[r2SCAN+DMFT at 600 K with a fixed double counting] TiCr2Al (No. 225), double counting: fixed, bands: r2scan, kelvin: 600: magnetic-ion contribution to the states at the poorer edge of the DMFT gap (0 if there is no gap or a wide band sets it) = 0.00 %
[r2SCAN+DMFT at 600 K with a fixed double counting] MoMn3Al2Ge2 (No. 115), double counting: fixed, kelvin: 600: magnetic-ion contribution to the states at the poorer edge of the DMFT gap (0 if there is no gap or a wide band sets it) = 0.00 %
[PBEsol+DMFT at 600 K] CoO (No. 223), double counting: following, kelvin: 600: magnetic-ion contribution to the states at the poorer edge of the DMFT gap (0 if there is no gap or a wide band sets it) = 0.00 %
[PBEsol+DMFT at 600 K with a fixed double counting] Hf4Mn2In5 (No. 10): magnetic-ion contribution to the states at the poorer edge of the DMFT gap (0 if there is no gap or a wide band sets it) = 0.00 %